Simulation summary

Q: What does ωB97X-D3(BJ) give for gaseous MoO(CH3)Cl2?
A: The dipole moment μ is 0.95 D.

Task: estimate the r2SCAN-D4//ωB97X-D3(BJ) result for the gas-phase dissociation N(OH) → N + OH (remark: not checked against measurements).
Answer: ΔE_diss(0 K) 3.19 eV

Task: estimate the PBEsol + a wind-force scattering model result for the hop of a host Si atom into an adjacent Si vacancy in iridium monosilicide (space group Pnma) (3.27 Å jump with fractional vector 0, -1, 0) (remark: the same calculation in r2SCAN missed its lab check; the crystal distorts easily, so it may depend on the cell; may depend on the cell's size; its sign is often wrong in transition metals; the jump passes through an intermediate minimum).
Answer: electromigration wind-force coefficient K, Z*_wind × ρ, with j parallel to the jump vector (negative = force in the direction of electron flow) 467 uOhm cm

Task: estimate the RPBE result for near-interface oxygen vacancy in a-ZrO₂/a-SiO₂ (1.2 Å into the amorphous ZrO2 from interface 1, total charge 0, reaction: the O vacancy + H2 → 2 H on its cations) (remark: one path at one site in one model; the bonds that change differ from those named; the H2 is bound to the site; may include a change elsewhere in the stack; not checked against measurements).
Answer: energy of the initial state with respect to the neutral site plus free H₂ 0.71 eV, ETS relative to neutral site + H₂(g) 0.86 eV and energy change from the isolated neutral site and gaseous H₂ to the final state -0.70 eV

Q: What does transition-state theory on PBEsol with r2SCAN+rVV10's prefactor give for a Cu monomer on Ag(111) (remark: the same calculation in r2SCAN+rVV10 missed its lab check on barriers; only a scale, as the barrier is under 3 kT)?
A: The single-path hopping rate in the most favourable direction at 100 °C is 1.3e+11 s⁻¹, the single-path hopping rate in the most favourable direction at 250 °C is 2.9e+11 s⁻¹ and the single-path hopping rate in the most favourable direction at 400 °C is 4.5e+11 s⁻¹.

Q: What does transition-state theory on rev-vdW-DF2//r2SCAN+rVV10 give for the reaction HfI4 → HfI3* + I* at a full inhibitor layer of acetic acid (bound by AcOH → C2H3O2* + ½ H2; 6.7 per nm²) on bare Cu(111) surface (1.48 nm² cell, gas at 10 Pa) (remark: not checked against measurements; a higher saddle may lie on the way; from a constrained structure, not a true saddle; the inhibitors move aside, over an unknown barrier; the top may be a constrained point on the way into the layer; with estimated vibrations)?
A: The log10 of the forward rate constant from the adsorbed state (s⁻¹) at 250 °C is 4.4.

Task: estimate the scalar-relativistic PBE0 result for a pair of neutral V and Pd atoms in vacuum (lowest electronic state found, head-on collision, by centre-of-mass energy) (remark: not checked against measurements).
Answer: turning-point distance for a collision energy of 1 eV 1.733 Å, turning-point distance for a collision energy of 3 eV 1.639 Å, turning-point distance for a collision energy of 10 eV 1.461 Å, turning-point distance for a collision energy of 30 eV 1.263 Å, turning-point distance for a collision energy of 100 eV 1.025 Å and turning-point distance for a collision energy of 300 eV 0.807 Å

Task: estimate the ωB97M-V/SMD//B3LYP-D4 result for peracetic acid-mediated oxidation of the Ge–H bond of Ge(SiH₃)F₂-H (a molecular model of SiGe) in water (3 further explicit waters, etchant at 1 mol/L, multistep oxidation) (remark: this method missed its lab check; in ωB97M-V/SMD it lies below a neighboring minimum, so is no barrier from that side).
Answer: activation free energy ΔG‡ from the isolated reactants to TS1 at 25 °C (H transfer with formation of the Ge-O bond) 28.2 kJ/mol

Task: estimate the HISS result for an interstitial N2 molecule in amorphous In-Ga-Zn oxide (In:Ga:Zn = 4:2:3) (mean over sites beside voids, Fermi level at the conduction band minimum, against N2 gas) (remark: a learned potential made the glass; not checked against measurements; without dispersion).
Answer: E_f (q = 0) 1.60 eV

Task: estimate the LDA on r2SCAN+rVV10 geometries result for Sn replacing a host Nb atom at the 180° domain wall lying in the (112̄0) plane of ferroelectric LiNbO₃ (R3c) (the Y wall, charge -1, defect at (0, 0, 0) of the non-polar parent's rhombohedral cell, one defect per 82 Å² of wall) (remark: not checked against measurements).
Answer: clean-wall barrier for an equal wall area 0.141 eV

Q: What does PBEsol (partly with r2SCAN force constants) + T-matrix and Boltzmann transport give for the Pt_C defect in 4H-carborundum (4H polytype, quasi-cubic (k) C site, neutral, 1e20 defects/cm³) (remark: the same calculation in r2SCAN missed its lab check; from a small supercell, whose images affect the defect strongly)?
A: The mean phonon-defect scattering rate at 2 THz (mass perturbation only) is 6.2 ns⁻¹, the mean phonon-defect scattering rate at 3 THz (mass perturbation only) is 99 ns⁻¹, the mean phonon-defect scattering rate at 4 THz (mass perturbation only) is 820 ns⁻¹, the mean phonon-defect scattering rate at 6 THz (mass perturbation only) is 110 ns⁻¹, the mean phonon-defect scattering rate at 8 THz (mass perturbation only) is 59 ns⁻¹ and the mean phonon-defect scattering rate at 12 THz (mass perturbation only) is 87 ns⁻¹.

Q: What does ωB97M-V//ωB97X-D3(BJ) give for O atom loss from gaseous HfOBr to form HfBr (remark: not checked against measurements)?
A: The ΔE_diss(0 K) is 7.36 eV.

Q: What does r2SCAN+rVV10 give for polar orthorhombic (Pca21) Hf₀.₅Zr₀.₅O₂ with Ca on 3.12% of the cation sites and compensating vacancies on 1.56% of the O sites ((111) film at -2% biaxial strain, one quasi-random Zr16Hf15CaO63 cell, uniform polarization reversal through the tetragonal structure) (remark: this method missed its lab check; the tetragonal structure is distorted; real films switch at far lower fields)?
A: The intrinsic Ec from the steepest slope of the path (forward) is 9.3 MV/cm and the backward-switching intrinsic Ec, from the steepest gradient of the energy–polarization path is 7.8 MV/cm.

Q: What does rev-vdW-DF2//r2SCAN+rVV10 give for the reaction H(surface) + 1/2 Br2(g) → Br(surface) + 1/2 H2(g) on H-terminated Si(110) (one H per top Si atom) with 7.2 H per nm² replaced by Br (1.25 nm² cell) (remark: r2SCAN+rVV10 missed its lab check on metals; a rebuilt layer, which a real surface needn't reach)?
A: The mean ΔE_rxn from zero up to this coverage is -1.15 eV.

Q: What does r2SCAN+rVV10 on rescaled rev-vdW-DF2 geometries give for Pt substituting for one Si atom at a depth of 4.2 Å in Si-terminated RhSi(011) (MnP structure) (axes b < a < c) (remark: the same calculation in rev-vdW-DF2 missed its lab check on pure metals)?
A: The substitutional formation energy E_form (Pt supplied by solid platinum, Si removed to solid silicon) is 3.22 eV.

Q: What does RPBE//rev-vdW-DF2 give for an adlayer of CH3 on Si/Ti-terminated Ti5Si3(0001) (1.44 nm² cell) (remark: not checked against measurements; its magnetic state may differ from rev-vdW-DF2's; the program warned about an electronic state)?
A: The average adsorption energy per adsorbate at a coverage of 0.7 nm⁻² (negative if bound) is -2.50 eV and the average adsorption energy per adsorbate at a coverage of 5.6 nm⁻² (negative if bound) is -1.68 eV.